Crystal; Case; Method; Remark; Thermochemical reaction threshold ΔE(0 K) [eV]
electron-induced fragmentation of gas-phase BiO into O⁺, a neutral bismuth atom and 2 outgoing electrons; -; PBE0-D3(BJ)//ωB97X-D3(BJ); not checked against measurements; 17.30
gas-phase reaction e + In(SH) → In⁺ + SH + 2e; -; B2GP-PLYP-D3(BJ)//ωB97X-D3(BJ); not checked against measurements; 8.96
the gas-phase dissociative ionization e⁻ + AlH2(OH2) → AlH2 + H2O⁺ + 2 e⁻; -; ωB97M-V//ωB97X-D3(BJ); not checked against measurements; 13.07
gas-phase dissociative electron attachment e⁻ + W(CO)4(NCMe) → W(CO)4⁻ + MeCN; NCMe: acetonitrile; B2GP-PLYP-D3(BJ)//ωB97X-D3(BJ); not checked against measurements; -0.26